We ran HSE on V on C's site in C (space group Fd-3m) (charge -1, 2 unpaired electrons) (remark: from a small supercell, whose images affect the defect strongly) and found that its on-site IFC of V (isotropic) is 38.7 eV/Å².

When a regular Si-O bond near the interface of amorphous HfO2 on amorphous SiO2 (1.3 Å into the amorphous SiO2 from interface 1, total charge 0, reaction: Si-O + H2O → Si-OH + H-O) is calculated with HSE (remark: one path at one site in one model; not checked against measurements), the activation energy of the forward reaction is 3.81 eV, the reverse barrier is 1.00 eV and the reaction energy (negative = exothermic) is 2.81 eV.

When the reaction Hf(MeCp)2Me2 → Hf(MeCp)2Me* + Me* (Hf(MeCp)2Me2 = dimethylbis(methylcyclopentadienyl)hafnium) on bare Pt(111) (1.07 nm² cell, gas at 10 Pa) is calculated with transition-state theory on optB88-vdW//r2SCAN+rVV10 (remark: r2SCAN+rVV10 missed its lab check on sticking probabilities; a lower, reacted state exists; its electronic state is in doubt; with estimated vibrations), the log10 of the first-order rate constant for reaction of the adsorbed species, in s⁻¹, at 250 °C is 10.4.

When a substrate-free (-201) film of beta-Ga2O3 (C2/m) made up of 6 cationic layers (planes indexed in a 12.2 × 3.0 × 5.8 Å lattice, (2×1) surface mesh, loading of 2 HF/45 Å² on each face) is calculated with PBEsol on r2SCAN+rVV10 geometries (remark: not checked against measurements), the surface energy (mean of both faces, relative to the crystal and free HF at 0 K) is -0.17 J/m^2, the energy relative to the bulk β (C2/m) phase and free HF at 0 K is -39.5 meV per cation and the energy of adsorption on the initially bare film, per HF (negative when energetically favoured) is -1.517 eV.

We ran r2SCAN + spin-orbit coupling + Boltzmann transport with a constant mean free path on tetragonal Hf3Te2 (space group I4/mmm) (r²SCAN geometry) (remark: the same calculation in r2SCAN missed its lab check; without dispersion, so weakly bound layers or chains may lie too far apart; so anisotropic that a polycrystal's value can lie far from the mean) and found that its 295 K Hall concentration (unsigned, from the mean Hall coefficient) is 4.36 ×10²² cm⁻³ and its Hall mobility at 295 K divided by the mean free path in nm is 0.518 cm²/(V s).

When an N atom (bonded to N and O, and to 2 Mo of the surface) of intact adsorbed N2O on adsorbate-free Mo(110) (coverage = 0.89/nm2) is calculated with r2SCAN+rVV10 (remark: at best metastable, as a reacted form is lower), the d(N–N) is 1.37 Å, the d_N-O is 1.46 Å, the shortest N–Mo bond length to the surface is 2.12 Å, the d_max(N–Mo) to the surface is 2.13 Å and the vertical position with respect to the top non-H surface atom prior to adsorption is 1.5 Å.

When gaseous PdMe2 (name: dimethylpalladium) is calculated with ωB97X-D3(BJ), the zero point energy (ZPE) is 1.949 eV.

We ran scalar-relativistic r2SCAN on an isolated pair of neutral W and Pt atoms (lowest electronic state found, relative to the separate atoms) (remark: not checked against measurements; lacks spin-orbit coupling, which matters here) and found that its interaction energy at a separation of 1.8 Å is 1.036 eV, its interaction energy at a separation of 2 Å is -3.022 eV and its interaction energy at a separation of 2.2 Å is -4.051 eV.

We ran CCSD(T)//ωB97X-D3(BJ) on the loss of NCO from SiCl(NCO) to give SiCl in the gas phase (remark: not checked against measurements) and found that its dissociation energy at 0 K is 4.72 eV.

We ran PBEsol + Landauer transport on the hcp Ru (20-21)[1-210] symmetrical tilt grain boundary containing H (at interstitial sites, 1.39 atoms nm⁻² of solute) (remark: the same calculation in r2SCAN missed its lab check on pure metals' clean boundaries; may not be converged) and found that its excess specific resistance relative to the clean boundary is 0.008 fΩ m², its Sharvin-corrected specific resistance is 0.480 fΩ m², its R̄ is 41.8 % and its area-normalized Landauer conductance is 0.8700 ×10¹⁵ S/m².

We ran r2SCAN-D4//ωB97X-D3(BJ) on the gas-phase dissociative electron attachment e⁻ + MoMeF2 → MoF2 + CH3⁻ (remark: not checked against measurements) and found that its thermochemical threshold at 0 K is 2.64 eV.

We ran r2SCAN-D4//ωB97X-D3(BJ) on the gas-phase dissociative ionization e⁻ + c-C4HF7 → c-C4F7 + H⁺ + 2 e⁻ (parent molecule: heptafluorocyclobutane) and found that its thermochemical threshold at 0 K is 17.56 eV.